OH-terminated amorphous Al2O3 (7.2 OH nm⁻²), reaction Mo(CO)6 → Mo(CO)5* + CO at a full inhibitor layer of 1,2,4-triazole (bound by triazole + OH* → C2H2N3* + H2O; 2.7 per nm²), supercell area 1.11 nm², p_gas = 10 Pa by transition-state theory on r2SCAN+rVV10 (remark: not checked against measurements; one patch of a glass that a learned potential made; the slab has a lower form; with estimated vibrations) -> Arrhenius activation energy E_a with the adsorbed state as initial state, T = 250 °C 1.52 eV, log10(A / s⁻¹) for the reaction from the adsorbed state at 250 °C 11.9, log10 of the rate constant from the adsorbed state in s⁻¹ at 250 °C -2.7, log10(k_rev/s⁻¹) at 250 °C 8.1, log10 of the reaction probability per surface collision at 250 °C -12.6
bare W(110), reaction HfCp(NMe2)3 → C11H22HfN3* + H* (by C-H scission; HfCp(NMe2)3 = (cyclopentadienyl)tris(dimethylamido)hafnium) at a full inhibitor layer of trimethoxy(propyl)silane (bound by Si(nPr)(OMe)3 → SiC5H13O2* + CH2O* + ½ H2; 2.0 per nm²), 1.48 nm² cell, gas at 10 Pa by transition-state theory on rev-vdW-DF2//r2SCAN+rVV10 (remark: not checked against measurements; the inhibitors move aside, over an unknown barrier; with estimated vibrations) -> Arrhenius activation energy E_a with the adsorbed state as initial state, T = 250 °C 1.60 eV, log10 of the rate constant from the adsorbed state in s⁻¹ at 250 °C -7.2, log10 of the reaction probability per surface collision at 250 °C -19.5
clean (0001) facet of Ru, reaction Hf(NMe2)4 → C8H23HfN4* + H* (by C-H scission; Hf(NMe2)4 = tetrakis(dimethylamido)hafnium) at a full inhibitor layer of chlorotrimethylsilane (bound by SiMe3Cl → SiC3H8Cl* + ½ H2; 1.9 per nm²), less one molecule per cell,, supercell area 1.57 nm², p_gas = 10 Pa by transition-state theory on optB88-vdW//r2SCAN+rVV10 (remark: not checked against measurements; the inhibitors move aside, over an unknown barrier; the reference layer relaxed to a lower form; with estimated vibrations) -> Arrhenius activation energy E_a with the adsorbed state as initial state, T = 250 °C 0.33 eV, log10 of the rate constant from the adsorbed state in s⁻¹ at 250 °C 9.9, log10(k_rev/s⁻¹) at 250 °C 6.0, log10 of the reaction probability per surface collision at 250 °C 0.0
wurtzite-type CoO(0001) surface with a bridging OH coverage of 5.7 nm⁻² (model of the native oxide of Co), reaction [C4H9S]* + MoCl5 → Cl* + [C4H9S]MoCl4 at a full inhibitor layer of butanethiol (bound by BuSH + OH* → C4H9S* + H2O; 5.7 per nm²), supercell area 1.40 nm², p_gas = 10 Pa by transition-state theory on r2SCAN+rVV10 (remark: not checked against measurements; a higher saddle may lie on the way; from a constrained structure, not a true saddle; its electronic state is in doubt; with estimated vibrations) -> Arrhenius activation energy E_a with the adsorbed state as initial state, T = 400 °C 1.76 eV, log10(A / s⁻¹) for the reaction from the adsorbed state at 400 °C 12.4, log10 of the rate constant from the adsorbed state in s⁻¹ at 400 °C -0.8, log10 of the reaction probability per surface collision at 400 °C -12.9
a-Si3N4 surface bearing 4.3 NH2 groups and 4.3 NH groups per nm², reaction N-H* + SiMe3(OMe) → N-SiMe3* + MeOH (SiMe3(OMe) = methoxytrimethylsilane), supercell area 1.16 nm², p_gas = 10 Pa by transition-state theory on rev-vdW-DF2//r2SCAN+rVV10 (remark: this method missed its lab check on sticking probabilities; a higher saddle may lie on the way; its edge-sharing tetrahedra may be unusually reactive; one patch of a glass that a learned potential made; the slab has a lower form) -> Arrhenius activation energy E_a with the adsorbed state as initial state, T = 250 °C 1.25 eV, log10 of the rate constant from the adsorbed state in s⁻¹ at 250 °C -1.7, log10(k_rev/s⁻¹) at 250 °C 4.3, log10 of the reaction probability per surface collision at 250 °C -14.1
amorphous Ta2O5 with 4.7 OH per nm², reaction Ru(dmbd)(CO)3 → Ru(dmbd)(CO)2* + CO (Ru(dmbd)(CO)3 = tricarbonyl(2,3-dimethylbutadiene)ruthenium), 1.27 nm² cell, gas at 10 Pa by transition-state theory on optB88-vdW//r2SCAN+rVV10 (remark: r2SCAN+rVV10 missed its lab check on sticking probabilities; one patch of a glass that a learned potential made; other bonds change too; the slab has a lower form) -> Arrhenius activation energy E_a with the adsorbed state as initial state, T = 250 °C 1.66 eV, log10 of the rate constant from the adsorbed state in s⁻¹ at 250 °C -2.5, log10(k_rev/s⁻¹) at 250 °C 6.9, log10 of the reaction probability per surface collision at 250 °C -9.2
bare TiN(100), reaction [C4H10O3P]* + Mo(cht)(CO)3 → [C4H10O3P]Mo(cht)(CO)2* + CO (Mo(cht)(CO)3 = tricarbonyl(cycloheptatriene)molybdenum) at a full inhibitor layer of butylphosphonic acid (bound by BuPO3H2 → PC4H10O3* + ½ H2; 5.6 per nm²), less one molecule per cell,, 1.78 nm² cell, gas at 10 Pa by transition-state theory on optB88-vdW//r2SCAN+rVV10 (remark: not checked against measurements; a higher saddle may lie on the way; a spectator ligand has slipped on or left its metal; its electronic state is in doubt; with estimated vibrations) -> Arrhenius activation energy E_a with the adsorbed state as initial state, T = 250 °C 3.42 eV, log10 of the rate constant from the adsorbed state in s⁻¹ at 250 °C -22.1
clean (111) facet of Cu, reaction Hf(NMe2)4 → C8H23HfN4* + H* (by C-H scission; Hf(NMe2)4 = tetrakis(dimethylamido)hafnium) at a full inhibitor layer of iodoethane (bound by EtI → C2H5* + I*; 2.7 per nm²), less one molecule per cell,, supercell area 1.48 nm², p_gas = 10 Pa by transition-state theory on optB88-vdW//r2SCAN+rVV10 (remark: not checked against measurements; an unconfirmed saddle; with estimated vibrations) -> Arrhenius activation energy E_a with the adsorbed state as initial state, T = 250 °C 0.76 eV, log10 of the rate constant from the adsorbed state in s⁻¹ at 250 °C 2.6, log10(k_rev/s⁻¹) at 250 °C 11.9, log10 of the reaction probability per surface collision at 250 °C -5.9
amorphous TiO2 with 4.1 OH per nm², reaction O-H* + Hf(NMe2)4 → O-Hf(NMe2)3* + HNMe2 (Hf(NMe2)4 = tetrakis(dimethylamido)hafnium) at a full inhibitor layer of pyridine (bound by pyridine + H* → C5H6N*; 1.4 per nm²), 1.46 nm² cell, gas at 10 Pa by transition-state theory on HSE06-D3(BJ)//r2SCAN+rVV10 (remark: not checked against measurements; from a constrained structure, not a true saddle; one patch of a glass that a learned potential made; the reference layer relaxed to a lower form; with estimated vibrations) -> Arrhenius activation energy E_a with the adsorbed state as initial state, T = 250 °C 0.56 eV, log10 of the rate constant from the adsorbed state in s⁻¹ at 250 °C 7.7, log10 of the reaction probability per surface collision at 250 °C 0.0
OH-terminated amorphous HfO2 (6.7 OH nm⁻²), reaction O-H* + Hf(MeCp)2Me(OMe) → O-Hf(MeCp)2Me* + MeOH (Hf(MeCp)2Me(OMe) = methoxo(methyl)bis(methylcyclopentadienyl)hafnium) at a full inhibitor layer of aniline (bound by aniline + OH* → C6H6N* + H2O; 4.2 per nm²), less one molecule per cell,, supercell area 1.19 nm², p_gas = 10 Pa by transition-state theory on ωB97M-V//r2SCAN+rVV10 (remark: not checked against measurements; a surface atom is drawn up, over an unknown barrier; an unconfirmed saddle; one patch of a glass that a learned potential made; with estimated vibrations) -> Arrhenius activation energy E_a with the adsorbed state as initial state, T = 250 °C 2.12 eV, log10 of the rate constant from the adsorbed state in s⁻¹ at 250 °C -9.6, log10(k_rev/s⁻¹) at 250 °C 6.1, log10 of the reaction probability per surface collision at 250 °C -18.7
clean (110) facet of Mo, reaction SiMe2(nBu)(NMe2) → C8H20NSi* + H* (by C-H scission; SiMe2(nBu)(NMe2) = butyl(dimethylamino)dimethylsilane), supercell area 1.12 nm², p_gas = 10 Pa by transition-state theory on rev-vdW-DF2//r2SCAN+rVV10 (remark: this method missed its lab check on sticking probabilities; crowded by its periodic images) -> Arrhenius activation energy E_a with the adsorbed state as initial state, T = 250 °C 0.30 eV, log10 of the rate constant from the adsorbed state in s⁻¹ at 250 °C 9.7, log10(k_rev/s⁻¹) at 250 °C 0.8, log10 of the reaction probability per surface collision at 250 °C 0.0
OH-terminated amorphous SiO2 (4.1 OH nm⁻²), reaction Ru(C6H6)(chd) → Ru(C6H6)* + chd (with further changes of bonds; Ru(C6H6)(chd) = (benzene)(1,3-cyclohexadiene)ruthenium), supercell area 1.45 nm², p_gas = 10 Pa by transition-state theory on rev-vdW-DF2//r2SCAN+rVV10 (remark: this method missed its lab check on sticking probabilities; a lower path may exist; one patch of a glass that a learned potential made; other bonds change too; the products lie above the transition state; the slab has a lower form) -> Arrhenius activation energy E_a with the adsorbed state as initial state, T = 250 °C 1.52 eV, log10 of the rate constant from the adsorbed state in s⁻¹ at 250 °C -1.8, log10 of the reaction probability per surface collision at 250 °C -11.8
amorphous MoO3 with 4.1 OH/nm² (model of the native oxide on Mo), reaction C3H9OSi* + H2O → C3H10OSi + OH* at a full inhibitor layer of (dimethylamino)trimethylsilane (bound by SiMe3(NMe2) + H* → SiC3H9* + C2H7N; 2.7 per nm²), supercell area 1.46 nm², p_gas = 10 Pa by transition-state theory on r2SCAN+rVV10 (remark: this method missed its lab check on layers' densities and losses; a higher saddle may lie on the way; one patch of a glass that a learned potential made) -> Arrhenius activation energy E_a with the adsorbed state as initial state, T = 250 °C 0.49 eV, log10(A / s⁻¹) for the reaction from the adsorbed state at 250 °C 11.9, log10 of the rate constant from the adsorbed state in s⁻¹ at 250 °C 7.2, log10(k_rev/s⁻¹) at 250 °C 10.7, log10 of the reaction probability per surface collision at 250 °C -5.4
H-terminated Si0.5Ge0.5(100)-(2×1) (one H per dimer atom), reaction PH3 → PH2* + H* (opening one of the surface's Si-Ge bonds), supercell area 1.22 nm², p_gas = 10 Pa by transition-state theory on HSE06-D3(BJ)//r2SCAN+rVV10 (remark: r2SCAN+rVV10 missed its lab check on sticking probabilities; one random arrangement of the alloy) -> Arrhenius activation energy E_a with the adsorbed state as initial state, T = 250 °C 1.54 eV, log10 of the rate constant from the adsorbed state in s⁻¹ at 250 °C -3.8, log10(k_rev/s⁻¹) at 250 °C -2.9, log10 of the gross forward rate per site in s⁻¹ at 250 °C, not corrected for the reverse reaction -11.3
bare C54-TiSi2(001) slab, reaction EtOH → OEt* + H* (by O-H scission; EtOH = ethanol), supercell area 1.57 nm², p_gas = 10 Pa by transition-state theory on r2SCAN+rVV10 (remark: this method missed its lab check on sticking probabilities; the slab has a lower form) -> Arrhenius activation energy E_a with the adsorbed state as initial state, T = 250 °C 0.37 eV, log10(A / s⁻¹) for the reaction from the adsorbed state at 250 °C 12.9, log10 of the rate constant from the adsorbed state in s⁻¹ at 250 °C 9.3, log10 of the reaction probability per surface collision at 250 °C 0.0